α-quartz SiO2(0001) with 9.7 geminal silanols per nm², etch step (*O)SiF3 + HF(g) + NH3(g) → *OH + NH3(g) + SiF4(g) (HF breaking the last Si-O back bond, with NH3 as the proton's relay; once the site has reacted with 1 HF), 1.44 nm² cell by ωB97M-V//r²SCAN+rVV10 (remark: r2SCAN+rVV10 missed its lab check on barriers; a barrierless path may exist; a lower path may exist) -> E_a (relative to an intermediate) 1.25 eV, transition-state energy vs. reactants at infinite separation -0.44 eV, E_a,reverse relative to an intermediate 0.91 eV, overall activation barrier including product desorption (maximum energy increase from any state to a subsequent one) 1.52 eV